formula & system & theory & remark & result \\
\hline
Al/F co-doped SrTiO3 perovskite (1 Al replacing Ti and 1 F replacing O per 4 f.u.) & most stable configuration found, fully relaxed, P4 symmetry, pseudocubic a ≤ b ≤ c & DFT-PBEsol & the same calculation in r2SCAN+rVV10 missed its lab check; the cell is polar, so this may be a frozen ferroelectric's response; omits the quantum motion that keeps real SrTiO3 non-polar & soft-mode frequency along the a axis 31 cm^-1; wavenumber of the soft transverse optical phonon polarised along b 31 cm^-1; frequency of the soft mode polarized along c 96 cm^-1; fraction of the a-axis ionic permittivity due to the soft mode 0.11; soft-mode fraction of the ionic dielectric tensor component ε_ion,bb 0.11; fraction of the c-axis ionic permittivity due to the soft mode 0.36 \\
ZrCp(NMe2)3 adsorbed on Ge(100)-(2×1), with one Cl on each dimer atom & undissociated, 0.78 molecules/nm² & r2SCAN+rVV10 & the gap nearly closes, so it's sensitive to the cell and method; at best metastable, as a reacted form is lower in r2SCAN+rVV10 & smallest interatomic distance between non-bonded adsorbate N and surface Cl atoms 3.17 Å; largest adsorption-induced change in Zr-C bond length -0.017 Å; largest adsorption-induced change in Zr-N bond length 0.015 Å \\
*CH2NHC → *CH2NC + *H on CoSi2(111) (Si-terminated) & - & harmonic transition-state theory on r2SCAN+rVV10//rev-vdW-DF2 & the same calculation in rev-vdW-DF2 missed its lab check on barriers & log10(k1/s⁻¹), forward step, T = 200 °C -0.5; log10(k1/s⁻¹), forward step, T = 300 °C 1.9; log10(k1/s⁻¹), forward step, T = 400 °C 3.6; log10(k_rev/s⁻¹) at 300 °C, per site at unit coverages 3.5 \\
amorphous oxide with a metal composition of In:Ga:Zn = 1:2:1 & O atom (bonded to 2 Ga and 1 Zn at 1.85 to 2.03 Å), defect-free, melt-quenched sample 4 & HSE06 on r2SCAN geometries & such values missed their lab check; a learned potential made the glass & NQCC C_Q for ¹⁷O 5.81 MHz \\